Computed values

* layered hexagonal (held flat) AlN with Zn on 16.7% of the cation sites and Hf on 16.7% of the cation sites, clamped to the wurtzite phase's (0001) plane at -3% biaxial strain, one quasi-random Al32Zn8Hf8N48 cell: HSE06 on r2SCAN+rVV10 geometries (remark: not checked against measurements) highest occupied level with respect to that of the wurtzite film, using the anions for alignment 0.09 eV, CBM relative to the wurtzite film's CBM (anion-aligned) 0.38 eV
* Ni(CH2CHCH2)Cp adsorbed on Ni/Si-terminated NiSi(010) (axes b < a < c): r2SCAN+rVV10//rev-vdW-DF2 (remark: the same calculation in rev-vdW-DF2 missed its lab check on binding energies) harmonic free energy of adsorption at 10 Pa and 200 °C -1.63 eV, harmonic free energy of adsorption at 10 Pa and 300 °C -1.32 eV, harmonic free energy of adsorption at 10 Pa and 400 °C -1.02 eV
* bare Ta(110) surface, Cl atom (bonded to 3 Ta of the surface; one of 3 alike) of reacted SiCl4 (split into ClSi (on Ta) and 3 × Cl (on Ta)), θ = 0.81 nm⁻²: r2SCAN ΔSCF on r2SCAN+rVV10 geometries (remark: its lab check passed, but had no case like this; other products may be lower) E<sub>B</sub>(Cl 2p3/2) (E<sub>F</sub> = 0, calibrated to one experimental line) 199.63 eV
* pseudomorphic Al<sub>0.25</sub>Ga<sub>0.75</sub>N/GaN(0001), N atom (bonded to 4 Ga at 1.89 to 1.99 Å; 3.2 Å from the defect's centre; 1.6 Å into the GaN from the interface at the Ga face (0001) of GaN) at an N vacancy with added H (charge +2; 1.4 Å into the GaN from the interface at the Ga face (0001) of GaN) in a stack: HSE06 ΔSCF (remark: atoms' shifts narrowly missed their lab check; one small model of the interface; the alloy is an ordered stand-in; the passivant doesn't stay bonded at the defect) N 1s core-level shift (CLS) referenced to the same atom in the defect-free cell 0.89 eV
* silylated SiO<sub>2</sub> (α-cristobalite, (101) face) with 2.4 –OSi(CH₃)₃ and 2.4 residual OH per nm², C atom (in a molecule with no bond to the surface; bonded to H and 2 C; one of 4 alike) of intact adsorbed benzotriazole, θ = 0.61 nm⁻²: r2SCAN on r2SCAN+rVV10 geometries (remark: one of several forms of this termination) net Bader charge of the carbon atom in the ground state 0.03 e, C Bader charge (core-hole state, incl. hole charge) -1.21 e, Bader electron gain ΔN of the adsorbate in response to core ionization (overestimates the transferred charge) 0.07, peak-to-peak variation of the initial-state carbon 1s shift among like atoms 0.16 eV
* antipolar orthorhombic (Pbca) HfO2 with Ga on 9.38% of the cation sites and V on 9.38% of the cation sites, stress-free, one quasi-random Hf26Ga3V3O64 cell: HSE06 on r2SCAN+rVV10 geometries (remark: not checked against measurements) total energy difference with respect to the polar Pca2_1 polymorph 54.1 meV per formula unit
* rock salt ZnO with In on 8.33% of the cation sites and compensating vacancies on 4.17% of the cation sites, stress-free, one quasi-random Zn42In4O48 cell: DFT (LDA) (remark: the same calculation in r2SCAN+rVV10 missed its lab check) energy relative to the wurtzite phase 132.1 meV per formula unit
* α-AlF3(01-12) at its sixfold site, reaction Al(OiPr)2* + F* → Al vacancy + AlF(OiPr)2(g) at a top Al atom (originally bonded to 6 F), 1.92 nm² cell: ωB97M-V//r2SCAN+rVV10 (remark: not checked against measurements; a state may be metastable) E<sub>des</sub> of the etch product 6.15 eV